ordered W0.75Mo0.25C (Imm2, no. 44) by GGA-PBEsol => volume 10.3 Å³ per atom
SmFe5In (P63/mmc) by GGA-PBE => volume 15.6 Å³ per atom
B5InN3P3 (P-6m2, no. 187) by DFT-LDA => theoretical band gap 0.00 eV
B2 IK by GGA-PBEsol => lattice constant a 4.228 Å, density 3.648 g/cm³, mean distance to the nearest neighbour 3.661 Å; vs experimental value: IK (cubic, Fm-3m): density 3.13 g/cm³ (specific gravity)